Computed values

At the PBEsol, from the optical spectrum level, Pd2SrAs2 [No. 139] (wavelength: 633, thickness: 10) shows a ħω_p (Drude) of 4.92 eV.